DFT results

* berlinite AlPO4 (P3121), +2% biaxial strain in (0001), no Poisson relaxation: PET-MAD-S 1.6+D3(BJ) (machine-learned potential) strain energy 2.386 meV atom⁻¹, direction-averaged in-plane stress σip (positive for tension) 1.479 GPa